First-principles data

SrAlO3 (No. 221), +3% shear strain between [110] and [001]
functional: CHGNet 0.3.0 (machine-learned potential)
energy relative to the unstrained structure: 1.587 meV/atom
shear component of the stress tensor: 1.384 GPa